Simulation summary

DFT (PBE) gives Fe2Pt3Ni (P2/m) (+1.5% shear strain between [001] and [010]) a magnetic moment of 1.30 Bohr magnetons per atom.
DFT (PBE) predicts that diaspore (HAlO2) has a m_h* (harmonic average over directions) of 2.154 mₑ.
PBE0@PBE gives InAlGa2O6 (R3) a calculated electronic band gap of 4.66 eV.
DFT-LDA predicts that Sn3SiO8 (R-3) has a calculated E_g^dir of 1.336 eV.
PBE+D3(BJ) gives Mo4S4SeTe3 (P3m1) a cell parameter a of 3.285 angstrom, a cell length c of 25.51 angstrom, a crystal density of 6.785 g/cm^3, an average nearest-neighbor distance of 2.520 angstrom, a shortest Se–X distance (X in the first shell) of 2.536 angstrom and a longest Se–neighbour distance in the first coordination sphere of 2.536 angstrom.
PBE+D3 predicts that a sheet of Bi4Sb2Te9 (+0.5% biaxial strain in its plane) (remark: doubtful) has an electron affinity of 4.40 eV.
DFT (PBE) predicts that Ti3VO8 (P-4m2) (at 2.5 GPa) has an electronic density of states near the Fermi level (within about 0.4 eV) of 0.234 states/eV per atom, a DOS spin polarization near E_F of 91.10 % and a largest local magnetic moment (spin contribution) of 0.790 μB.
r2SCAN meta-GGA predicts that a sheet of GeSb2SeTe3 (+4% biaxial strain in its plane) has a total energy per atom referenced to zero strain of 22.93 meV/atom and a mean in-plane 2D stress (positive = tensile) of 4.137 N/m.